1. NiAuSn<sub>2</sub> (P-3m1): DFT (LDA) volume 18.7 Å³/atom
2. Y<sub>2</sub>SiP (Cmcm): DFT (r2SCAN) (remark: another defect is cheaper) energy of the cheapest swap of two unlike atoms 6.59 eV
3. hexagonal antiperovskite Ba3SbN (P63/mmc): hybrid DFT (HSE06) complexity factor of the holes in HSE06 0.9, hole mass in HSE06, in the lightest direction 0.23 mₑ, hole mass in HSE06, in the heaviest direction 0.39 mₑ, least vertical distance from the holes' band to the next, near its edge, in HSE06 0.04 eV, assured complexity factor of the holes in HSE06 0.9, assured density-of-states mass of the holes in HSE06 0.29 mₑ
4. LuCoIn<sub>4</sub>Sn (P4/mmm): r2SCAN+rVV10 theoretical band gap 0.00 eV